DFT results

| formula | space group | method | lowest optical phonon at the zone centre (negative if imaginary) [cm⁻¹] |
|---|---|---|---|
| L12 VNi3 | No. 221 | SevenNet-l3i5 (machine-learned potential) | 168.9 |